Computed values

Within rev-vdW-DF2, the reaction SiH3Cl* → SiH2Cl* + H* on Ni/Si-terminated NiSi(111) precovered with 2.6 Si per nm² (1.16 nm² cell) (remark: not checked against measurements) is found to have a ΔE_rxn (species adsorbed separately) of -0.72 eV.
Cl substituting for Ni at the Σ9 (221)[1-10] symmetric tilt grain boundary in CsCl-type NiAl (one solute atom per 0.74 nm²) was studied in RPBE (remark: not checked against measurements; the fracture surfaces are metastable; a lower, rearranged form isn't counted; the cut leaves faces that lie above the crystal's plain ones), where its free-surface minus interface segregation energy per solute atom (Rice-Wang, negative = embrittling), with the most stable site on either fracture surface equals -4.25 eV.
a regular Si-Si bond with added O near the interface of Si4O5N2 on Si(001) (1.0 Å into the Si from interface 1) was studied in HISS (remark: one site in one model; not checked against measurements), where its O binding energy at fixed charge state q = 0 (free-atom reference, positive = bound) equals 7.46 eV, its E_bind (isolated O atom reference, E_F = E_VBM(Si), > 0 if bound) equals 7.46 eV, its BE relative to gas-phase atomic O (E_F = (E_C + E_V)/2 of Si, positive = favorable binding) equals 7.46 eV and its E_b vs. free O atom (E_F = E_C of Si, positive if bound) equals 7.46 eV.
Within scalar-relativistic r²SCAN, an isolated P⁰–La⁰ atom pair (lowest electronic state found, spin-unrestricted) is found to have a net number of unpaired electrons at 0.7 Å of 2, a net number of unpaired electrons at 0.8 Å of 2, a net number of unpaired electrons at 0.9 Å of 2, a net number of unpaired electrons at 1 Å of 2, a net number of unpaired electrons at 1.1 Å of 2 and a net number of unpaired electrons at 1.2 Å of 2.
Si-O bond breaking by OH⁻(aq) in a cluster model of hydrogen silsesquioxane (SiH(OH)2-OSiH3) (3 further explicit waters, etchant at 1 mol/L, associative path) was studied in ωB97M-V/C-PCM//B3LYP-D4 (remark: this method missed its lab check), where its Gibbs free energy of activation ΔG‡ at 25 °C for the greatest climb from the reactants or any previously reached minimum equals 43.2 kJ mol⁻¹ and its log10 of the Eyring rate constant per bond (s⁻¹) at 25 °C and 1 M etchant equals 5.2.
A H interstitial defect in ZnSe (charge +1, C3v symmetry, local vibrational mode: the highest of 2, mainly a stretch of Se-H) was studied in PBEsol at r²SCAN's lattice, where its harmonic vibrational frequency (64-site supercell, single k-point) equals 2180 cm^-1.
CoHCl(a) → CoCl(a) + H(a) on CoAl(110)-Al/Co was studied in optB88-vdW//rev-vdW-DF2 (remark: this method puts whole depositions too far uphill; the program warned about an electronic state), where its ΔE_rxn (species adsorbed separately) equals -0.31 eV.
The band of the rock of CH3 bonded to Si (mixed with the antisymmetric Si-C stretch of CH3 bonded to Si; motion of the slab's own bonds; the 3rd highest in wavenumber of 3 such; 12 modes per cell) on SiO2(101) (α-cristobalite) terminated by 2.4 OH and 2.4 trimethylsilyloxy groups per nm² (1.6 nm² cell) was studied in PBEsol (remark: such values missed their lab check in r2SCAN+rVV10; one of several forms of this termination; less sure, as it couples to atoms that were held), where its harmonic band position averaged over modes with intensities as weights equals 662 cm^-1.
Within HSE06 on r²SCAN geometries, an O atom (bonded to 1 In, 1 Ga and 1 Zn; 3.46 Å from the defect) at an O vacancy (charge +2; the missing O was bonded to 2 Ga and 1 Zn; nearest metals Ga at 2.1 Å, Ga at 2.7 Å, Zn at 2.7 Å, Ga at 3.4 Å and Zn at 3.9 Å) in amorphous InGaZnO4 (cooled at 270 K/ps) (remark: such values missed their lab check; a learned potential made the glass; the sign means little, as η is near 1) is found to have a ¹⁷O C_Q of 2.52 MHz.
Within r²SCAN-D4//ωB97X-D3(BJ), the formation of W(SiH3O)2Cl2 from WO2Cl2 and Si2H6 via gas-phase addition (remark: not checked against measurements; spin-contaminated; strong spin-orbit coupling is left out) is found to have a ΔH‡ (298 K, singlet path, vs. separated reactants) of 177.8 kJ mol⁻¹.
Within PBEsol at r²SCAN's lattice, a substitutional N dopant adjacent to a substitutional Sn dopant in Si (charge 0, C3v symmetry, local vibrational mode: the only one, 2-fold degenerate) is found to have a harmonic vibrational frequency (64-site supercell, single k-point) of 522 cm^-1.
the reaction Ru(C2H5)Cp(CO)2* → Ru(cyclo[CCHCHCHCH])(C2H5)(CO)2* + H* on Ru(10-15) precovered with 8.9 NH per nm² (1.69 nm² cell) was studied in harmonic transition-state theory on RPBE//rev-vdW-DF2 (remark: may be too fast, as any rise to the separated fragments isn't counted), where its log10(reaction probability per collision from the gas) at 300 °C, site blocking by the layer ignored equals -26.1.
The reaction Mo(CO)6 → Mo(CO)5* + CO* at a full inhibitor layer of ethanol (bound by EtOH → C2H5O* + ½ H2; 6.7 per nm²), less one molecule per cell, on bare tungsten(110) (1.48 nm² cell) was studied in rev-vdW-DF2//r²SCAN+rVV10 (remark: not checked against measurements; other bonds change too; the inhibitors move aside, over an unknown barrier; the reference layer relaxed to a lower form), where its ΔE, separated reactants → adsorbed products equals -1.20 eV.
An H on metal at an O vacancy holding one H (charge -1; with two electrons trapped on metals) in amorphous In-Zn-O with In:Zn = 1:5 was studied in LAK on r²SCAN geometries (remark: such values missed their lab check, which had only other elements; a learned potential made the glass; most sites may ionize in a larger cell; most sites are probably less stable than at charge +1), where its mean magnitude of the ²H quadrupolar coupling constant C_Q over 5 sites equals 0.058 MHz, its unsigned quadrupolar coupling C_Q of the ²H nucleus, lowest value among 5 sites equals 0.037 MHz, its maximum magnitude of the ²H quadrupolar coupling constant C_Q over 5 sites equals 0.069 MHz and its 1σ variation over 5 sites in the unsigned ²H NMR quadrupolar coupling C_Q equals 0.013 MHz.
Within rev-vdW-DF2, free-standing 2H-WS2 ML with Hf at one W site and an H atom adsorbed beside it (remark: the same atoms are lower as another defect; a lower bound, as the guest's own compounds aren't counted; not checked against measurements) is found to have an E_f(q = 0) (W-rich, Hf from hcp Hf, H from H2 gas) of 0.04 eV and an E_f(q = 0) (S-rich, Hf from hcp Hf, H from H2 gas) of -2.45 eV.
CH3CO(ads) → CH3C(ads) + O(ads) on the Mo(111) surface was studied in rev-vdW-DF2, where its d_TS(C-O), breaking bond equals 1.68 Å, its modulus of the imaginary harmonic frequency of the transition structure on a rigid slab equals 330 cm^-1, its total net Bader charge of the adsorbed species in the TS geometry equals -1.44 e and its ZPVE correction to the forward barrier height equals -0.07 eV.
Within PBEsol on r²SCAN+rVV10 geometries, an M-phase (P21/c) HfO2 (111) film with 5 layers of metal ions and vacuum on both sides (with 4 × (O replaced by NH) on each face per 49 Å² cell) (remark: not checked against measurements; sensitive to the arrangement of H) is found to have a magnitude of the vacuum-level offset between the two faces of 0.00 eV.
Within r²SCAN-D4//ωB97X-D3(BJ), gaseous EtPO3H2 (name: ethylphosphonic acid) (remark: this method's mean absolute error is over its lab check's limit) is found to have a vertical ionisation energy (VIE) of 10.39 eV.
An O atom (bonded to 1 In, 1 Ga and 2 Zn; 2.66 Å from the defect) at interstitial H (charge -1; as H on metal; nearest metals Zn at 1.7 Å, In at 2.0 Å, Zn at 2.4 Å, Zn at 3.1 Å and Ga at 3.3 Å) in amorphous InGaZnO_x (In/Ga/Zn molar ratio 1/1/4) was studied in r2SCAN (remark: such values missed their lab check; a learned potential made the glass; usually not the lowest form at this charge), where its ¹⁷O C_Q equals -3.83 MHz and its η_Q equals 0.15.
Zn-decorated Σ5 (210)[001] symmetric tilt GB in face-centred cubic Ir (substituting for Ir, 3.03 solute atoms per nm²) was studied in PBEsol + spin-orbit coupling + Landauer transport (remark: the same calculation in r2SCAN missed its lab check on pure metals' clean boundaries; may not be converged), where its excess specific resistance relative to the clean boundary equals 0.28 fΩ m², its resistance-area product equals 0.776 fΩ m², its mean reflection coefficient for electrons equals 60.3 % and its areal Landauer conductance equals 0.7770 ×10¹⁵ S/m².
gaseous Cr(PF3) (name: (trifluorophosphine)chromium) was studied in ωB97M-V//ωB97X-D3(BJ), where its ΔE for cation relaxation from the neutral equilibrium structure equals -0.16 eV and its energy change on structural relaxation of the anion after vertical electron attachment equals -0.31 eV.
one sodium atom on an unsupported 1T-PtS2 monolayer with two sulfur vacancies, one on each side, at the closest possible distance was studied in HSE06+rVV10 on r²SCAN+rVV10 geometries (remark: the same calculation in r2SCAN+rVV10 missed its lab check; the empty opening is metastable), where its E_sheet + E_free atom − E_sheet+atom at the most stable site equals 2.99 eV, its transition-state energy for penetration relative to the free atom equals -0.53 eV, its lowest-energy-site energy with respect to an adatom on the pristine monolayer equals -1.24 eV and its transition-state energy for passing through the sheet, relative to an adatom on the pristine sheet equals 1.22 eV.
Hf(NH)I2(a) → HfNI2(a) + H(a) on HfN(100)-Hf/N was studied in harmonic transition-state theory on rev-vdW-DF2 (remark: this method missed its lab check on barriers; the program warned about an electronic state; the barrier may be too low, as DFT didn't follow the whole path), where its log10(k_1/s⁻¹), forward step, T = 200 °C equals 3.7, its log10(k_1/s⁻¹), forward step, T = 300 °C equals 5.3, its log10(k_1/s⁻¹), forward step, T = 400 °C equals 6.4 and its lg(k_rev/s⁻¹) at 300 °C, site-normalised, unit coverages equals 4.9.
The reaction O-H* + MoO2Cl2 → O-MoO2Cl* + HCl at a full inhibitor layer of butanethiol (bound by BuSH + OH* → C4H9S* + H2O; 3.0 per nm²), less one molecule per cell, on hydroxylated monoclinic ZrO2(-111) with 4.5 bridging OH nm⁻² (1.33 nm² cell, gas at 10 Pa) was studied in transition-state theory on optB88-vdW//r²SCAN+rVV10 (remark: not checked against measurements; from a constrained structure, not a true saddle; the products lie above the transition state; with estimated vibrations), where its Arrhenius parameter E_a for the rate constant from the adsorbed state at 400 °C equals 1.23 eV, its log10(k/s⁻¹) from the adsorbed state at 400 °C equals 4.0 and its log10 of the reaction probability per surface collision at 400 °C equals -0.1.